crystal & symmetry & method & remark & energy relative to the composition-weighted average of BaCu₂O₂ and BaAg₂O₂ in their I41/amd forms [meV/atom] \\
\hline
Ag₃CuBa₂O₄ & #12 & MS2 & doubtful: it includes the strain energy of another functional's geometry & -3.299 \\